First-principles data

[BiF₃(H₂O)₂](aq) (distorted SPY-5, singlet) was studied in ωB97M-V/SMD//B3LYP-D4 with no outer waters, where its smallest Bi–F Wiberg bond index (WBI) equals 0.47, its largest Bi–F Wiberg bond order equals 0.52 and its Bi–O(water) Wiberg bond order equals 0.17.